Simulation summary

[hybrid DFT (HSE06)] triclinic hafnium titanium carbide (Hf₅Ti₂C₇) (P1̄, #2), neutral hafnium vacancy (site 3 of 3), supercell size: 42 atoms: density of states within about 0.4 eV of the Fermi level = 0.201 states/eV per atom
[DFT-PBEsol] TaNbC2 (P4/nmm), neutral Nb-on-Ta antisite, 32-atom cell: density of states within about 0.4 eV of the Fermi level = 0.336 states/eV per atom
[DFT (r2SCAN)] orthorhombic Ba-Ir-Ag-Sn compound Ba₂Ir₃AgSn₄ (C222, #21), tin-site aluminum (site 1 of 3), on 1 of 12 sublattice sites: density of states within about 0.4 eV of the Fermi level = 0.652 states/eV per atom
[HSEsol] rhombohedral hafnium zirconium titanium nitride (HfZr₂Ti₄N₇) (R3m, #160), titanium-site lead (site 1 of 4), doped with 25% lead: density of states within about 0.4 eV of the Fermi level = 0.204 states/eV per atom
[mBEEF] Ca2Pd4Ga3Sb (P-4m2), neutral Ga vacancy (4-fold site), 30-atom cell: density of states within about 0.4 eV of the Fermi level = 0.448 states/eV per atom
[DFT (r2SCAN)] triclinic ordered Zr₀.₇₅Ti₀.₂₅N (P1̄, #2), neutral titanium vacancy, supercell size: 32 atoms: density of states within about 0.4 eV of the Fermi level = 0.306 states/eV per atom
[r2SCAN+SOC] Sc4Sb3Se (Pmm2), neutral Sc-on-Sb antisite (site 1 of 3), 32-atom cell: density of states within about 0.4 eV of the Fermi level = 0.604 states/eV per atom
[hybrid DFT (HSE06)] tetragonal Ba₂AuTe₂F₂ (P4̄m2, #115), tellurium-site iodine, on 1 of 8 sublattice sites: density of states within about 0.4 eV of the Fermi level = 0.315 states/eV per atom
[DFT (LDA)] TiMo3N4 (P63/mmc), S substituting for N (next to 6 Mo), 1 in 16: density of states within about 0.4 eV of the Fermi level = 0.499 states/eV per atom
[DFT (r2SCAN)] tetragonal Co-Pt-Ni compound Co₂PtNi (P4/mmm, #123), neutral cobalt-on-platinum antisite, supercell size: 32 atoms: density of states within about 0.4 eV of the Fermi level = 0.815 states/eV per atom, spin polarisation near the Fermi level = -66.47 %, net spin moment of the cell = 42.37 μB, largest spin moment on one atom = 2.097 μB
[vdW-DF-C09] 4Hb-tantalum(IV) sulfide: density of states within about 0.4 eV of the Fermi level = 0.527 states/eV per atom
[DFT-PBEsol] Sc5Pd4Si6 (C2/m): density of states within about 0.4 eV of the Fermi level = 0.337 states/eV per atom